First-principles data

- chalcopyrite CdSnP2 (space group I-42d), Sm on Cd's site, in the growth that favours it most: r²SCAN+rVV10 with HSE06 band edges (remark: further charges may be stable) formation energy with Fermi level in mid gap 1.61 eV